Calculated properties

LiCr4Rh(CO)20(C2HNF2)3(CN)F2 in P1 was studied in r²SCAN+rVV10, where its bulk elastic modulus equals 14 GPa. Within r²SCAN+rVV10, Zn7Hg7GdLiSe8S8 in Cm, no. 8 is found to have a bulk elastic modulus of 57 GPa. Within r²SCAN, Nb3BiLi4O12 in R3, no. 146 is found to have a bulk elastic modulus of 119 GPa. Within GGA-PBEsol, Sn3Hf6C4 in P-6m2, no. 187 is found to have a bulk elastic modulus of 152 GPa.